With rev-vdW-DF2, we obtain for trigonal W₂MoS₂Se₂Te₂ in P3m1, #156 ((0001)-plane biaxial strain: -1.5%) a median energy of optical transitions of 3.410 eV, a strain-induced change in total energy of 6.974 meV per atom and an average in-plane normal stress (+ tensile, − compressive) of -3.405 GPa. With SCAN, we obtain for AgBGeSe4 in I-4 a median energy of optical transitions of 4.608 eV. With r2SCAN meta-GGA, we obtain for orthorhombic Sc₂SiO₅ in Pnma, #62 a median energy of optical transitions of 9.253 eV. With TASK, we obtain for orthorhombic In₅Ga₃N₈ in C222, #21 a median energy of optical transitions of 6.672 eV. Calculations on orthorhombic Sc₄P₂SbAsO₁₆ in Immm, #71 with DFT (PBEsol) yield a median energy of optical transitions of 8.284 eV. With r2SCAN meta-GGA, we obtain for orthorhombic Lu₂O₃ in Cmcm, #63 ((010)-plane biaxial strain: -2%) a median energy of optical transitions of 9.620 eV, a strain-induced change in total energy of 12.01 meV per atom and an average in-plane normal stress (+ tensile, − compressive) of -7.365 GPa. With r2SCAN meta-GGA, we obtain for monoclinic RuAg₂O₂F₄ in C2/m, #12 a median energy of optical transitions of 1.918 eV. With DFT (PBEsol), we obtain for scheelite-type HfGeO₄ a median energy of optical transitions of 9.225 eV. With DFT (PBEsol), we obtain for Ca3CrO6 in R3 a median energy of optical transitions of 2.339 eV. Calculations on tetragonal SrCuSeF in P4/nmm, #129 ((001)-plane biaxial strain: +1.5%) with HLE17 yield a median energy of optical transitions of 6.319 eV. With rev-vdW-DF2, we obtain for tetragonal CO₂ in P4₂/mnm, #136 (4 GPa) a median energy of optical transitions of 9.062 eV. Calculations on tetragonal Mg₃BN₃ in P4/mmm, #123 ((001)-plane biaxial strain: -2%) with r2SCAN meta-GGA yield a median energy of optical transitions of 7.992 eV, a strain-induced change in total energy of 8.731 meV per atom and an average in-plane normal stress (+ tensile, − compressive) of -6.635 GPa. With TASK, we obtain for orthorhombic Rb₃ReO₄ in Imm2, #44 (+2.4% [001] uniaxial strain) a median energy of optical transitions of 9.113 eV. With r2SCAN meta-GGA, we obtain for orthorhombic Ca₂Ga₂O₅ in Ima2, #46 (-1.2% [010] uniaxial strain) a median energy of optical transitions of 9.706 eV, a strain-induced change in total energy of 1.056 meV per atom and an applied uniaxial stress (σ > 0 for tension) of -2.109 GPa. Calculations on Ti4Co3IrSb4 in P-43m with DFT (PBEsol) yield a median energy of optical transitions of 2.922 eV. With r2SCAN meta-GGA, we obtain for orthorhombic Ag₂GeSTe₂ in Cmc2₁, #36 (+0.8% [100] uniaxial strain) a median energy of optical transitions of 2.926 eV, a strain-induced change in total energy of 0.168 meV per atom and an applied uniaxial stress (σ > 0 for tension) of 0.255 GPa. Calculations on InB4P3Sb2 in R3m with vdW-DF2 (remark: doubtful: so small a gap may close between the k-points) yield a median energy of optical transitions of 4.097 eV. With r2SCAN+rVV10, we obtain for monoclinic Ti₂Pt₂S₃Se₅ in Pm, #6 a median energy of optical transitions of 2.138 eV. Calculations on Te2O3F2 in P-1 (+3.6% uniaxial strain along [100]) with rev-vdW-DF2 yield a median energy of optical transitions of 6.323 eV, a strain-induced change in total energy of 1.398 meV per atom and an applied uniaxial stress (σ > 0 for tension) of 1.096 GPa. Calculations on orthorhombic Rb₂GeClBr₃ in Immm, #71 (fixed Cs₂GeClBr₃ cell) with DFT (PBEsol) yield a median energy of optical transitions of 4.943 eV. Calculations on trigonal PbTiAs₂O₈ in P3̄, #147 (fixed BaTiAs₂O₈ cell) with DFT (PBEsol) yield a median energy of optical transitions of 5.988 eV. With DFT (PBEsol), we obtain for tetragonal Ca₃In₂O₆ in I4/mmm, #139 (6 GPa) a median energy of optical transitions of 7.223 eV. Calculations on tetragonal MgLi₂SiSe₄ in I4̄2m, #121 with HSE06+BSE yield a median energy of optical transitions of 6.115 eV. With DFT (PBEsol), we obtain for scrutinyite-type SnO₂ (-2.4% [001] uniaxial strain) a median energy of optical transitions of 8.335 eV, a strain-induced change in total energy of 4.890 meV per atom and an applied uniaxial stress (σ > 0 for tension) of -5.226 GPa.